Calculated properties

Calculations on PtPdV6Si2Ge2 (space group Pm) with PET-OMat-S (machine-learned potential) yield an enthalpy of formation of -0.36 eV/atom.
Calculations on FrVTe2 (space group C2/c) with r2SCAN+D3(BJ)-ATM (remark: doubtful: it includes the strain energy of another functional's geometry) yield an enthalpy of formation of -0.78 eV/atom.
With LDA, we obtain for Y5RuIr4 (space group P4/mmm) (remark: doubtful: it includes the strain energy of another functional's geometry) an enthalpy of formation of -0.68 eV/atom.
With HSE06, we obtain for Al5P2Sb3 (space group Imm2) an enthalpy of formation of -0.41 eV/atom.
Calculations on BiSb3S8 (space group Cm) with MACE-MPA-0 (machine-learned potential) (remark: doubtful: it includes the strain energy of another functional's geometry) yield an enthalpy of formation of -0.19 eV/atom.
Calculations on SnWMoS6 (space group Cm) with LDA (remark: doubtful: it includes the strain energy of another functional's geometry) yield an enthalpy of formation of -0.65 eV/atom.
With TM, we obtain for Sr4Sb2O (space group I4mm) (remark: doubtful) an enthalpy of formation of -1.65 eV/atom.
Calculations on Mg2Pd5Ag5 (space group C2/m) with vdW-DF-C09 (remark: doubtful: it includes the strain energy of another functional's geometry) yield an enthalpy of formation of -0.26 eV/atom.
Calculations on WMoGe4 (space group P4/mmm) with r2SCAN+SOC (remark: doubtful: it includes the strain energy of another functional's geometry) yield an enthalpy of formation of 0.03 eV/atom.
Calculations on Sr3YZn4 (space group P4/mmm) with HSE06 (remark: doubtful: it includes the strain energy of another functional's geometry) yield an enthalpy of formation of -0.18 eV/atom.
Calculations on KGaPo2 (space group I4/mcm) with PET-MAD-S 1.6 (machine-learned potential) yield an enthalpy of formation of -0.67 eV/atom.
Calculations on a two-dimensional structure of TaMo2S3Se3 (space group Cm) (1 layer) with LDA (remark: doubtful: it includes the strain energy of another functional's geometry) yield an enthalpy of formation of -0.88 eV/atom.
Calculations on MgZnSe2 (space group I-42d) with PET-OMat-S (machine-learned potential) yield an enthalpy of formation of -0.97 eV/atom.
With PBEsol, we obtain for Ni3InAl2 (space group P4/mmm) an enthalpy of formation of -0.49 eV/atom.
With BLYP, we obtain for disilicon carbide (space group P2/m) (remark: doubtful: it includes the strain energy of another functional's geometry) an enthalpy of formation of 0.23 eV/atom.
Calculations on TiNb5Mo6 (space group Immm) with LDA (remark: doubtful: it includes the strain energy of another functional's geometry) yield an enthalpy of formation of -0.11 eV/atom.
With LDA, we obtain for Zr12C6AsP2Se3 (space group P-62m) (remark: doubtful: it includes the strain energy of another functional's geometry) an enthalpy of formation of -1.24 eV/atom.
With TM, we obtain for KTlCl4 (space group I4_1/a) an enthalpy of formation of -1.26 eV/atom.
Calculations on vanadium digermanide (space group P6_222) with OFR2 (remark: doubtful: it includes the strain energy of another functional's geometry) yield an enthalpy of formation of -0.15 eV/atom.
With MACE-MPA-0 (machine-learned potential), we obtain for MoWPt4Si6 (space group Pm) an enthalpy of formation of -0.56 eV/atom.
With PET-OMAD-S (machine-learned potential), we obtain for Ru4Sb3AsS4 (space group P1) an enthalpy of formation of -0.48 eV/atom.
With PET-MAD-S 1.6 (machine-learned potential), we obtain for Pb7Ga2 (space group P-31m) an enthalpy of formation of 0.10 eV/atom.
Calculations on Si2CGe (space group C2/m) with PBEsol yield an enthalpy of formation of 0.39 eV/atom.
With LDA, we obtain for a two-dimensional structure of SnGeSe3 (space group P2_1/c) (1 layer) (remark: doubtful: it includes the strain energy of another functional's geometry) an enthalpy of formation of -0.21 eV/atom.